DFT results

Task: estimate the r2SCAN result for HfMn4Ni15 in P4/mmm, #123 (remark: the magnetic order is undecided).
Answer: net magnetic moment 1.11 μB/atom

Q: What does r2SCAN give for NaInO in C2/m, #12?
A: The net magnetic moment is 0.00 μB/atom.

Task: estimate the r2SCAN result for Sr4Al6O12Te sodalite.
Answer: net magnetic moment 0.00 μB/atom

Q: What does r2SCAN give for titanite-type CaAlSiO4F?
A: The net magnetic moment is 0.00 μB/atom.

Task: estimate the r²SCAN+U result for FeV2O6 in C2/c.
Answer: net magnetic moment 0.00 μB/atom

Task: estimate the HSE06+D3 result for Cu2ZnSiTe4 in I-4.
Answer: net magnetic moment 0.00 μB/atom

Q: What does r2SCAN give for TaFePd6 in P4/mmm, #123?
A: The net magnetic moment is 0.50 μB/atom.

Q: What does HSE06 give for PtCrO4 in Cmmm, #65?
A: The net magnetic moment is 0.00 μB/atom.